Sc<sub>3</sub>Pt<sub>2</sub>Al [Immm], -2% equibiaxial strain in (001) by DFT-PBEsol (remark: without LO-TO splitting) -> highest-frequency Γ mode without LO–TO splitting 392 cm⁻¹
Sr2ZnO2Cl2 [I4/mmm] by HISS (remark: without LO-TO splitting) -> highest-frequency Γ mode without LO–TO splitting 521 cm⁻¹
CdGaAlSSe<sub>3</sub> [P1], -2% equibiaxial strain in (001) by DFT-r2SCAN (remark: without LO-TO splitting) -> highest-frequency Γ mode without LO–TO splitting 422 cm⁻¹
Co<sub>2</sub>NiGe<sub>2</sub> [R3m], 12 GPa by DFT-r2SCAN (remark: without LO-TO splitting) -> highest-frequency Γ mode without LO–TO splitting 302 cm⁻¹
Ti<sub>4</sub>Co<sub>7</sub>Ni [P2/m], 5 GPa by EAM (force field) (remark: without LO-TO splitting) -> highest-frequency Γ mode without LO–TO splitting 435 cm⁻¹
MnPd2In [Fm-3m] by rVV10 (remark: without LO-TO splitting) -> highest-frequency Γ mode without LO–TO splitting 175 cm⁻¹
ordered Hg<sub>0.75</sub>Zn<sub>0.25</sub>Se [R3m], +2% equibiaxial strain in (11-20) by DFT-PBEsol (remark: without LO-TO splitting) -> highest-frequency Γ mode without LO–TO splitting 204 cm⁻¹
ZnRh<sub>2</sub>In [Fm-3m] by DFT (LDA) (remark: without LO-TO splitting) -> highest-frequency Γ mode without LO–TO splitting 217 cm⁻¹
CSi<sub>3</sub> [P-6m2] by PET-MAD-S 1.6 (machine-learned potential) (remark: without LO-TO splitting) -> highest-frequency Γ mode without LO–TO splitting 817 cm⁻¹
Li<sub>2</sub>SiSe<sub>3</sub> [Cc] by DFT-HSE06 (remark: without LO-TO splitting) -> highest-frequency Γ mode without LO–TO splitting 485 cm⁻¹
copper cyanide [R3m] by PET-MAD-S 1.6+D3(BJ) (machine-learned potential) (remark: without LO-TO splitting) -> highest-frequency Γ mode without LO–TO splitting 2112 cm⁻¹
YZnGa [P6<sub>3</sub>mc], 8 GPa by DFT-HSE06 (remark: without LO-TO splitting) -> highest-frequency Γ mode without LO–TO splitting 241 cm⁻¹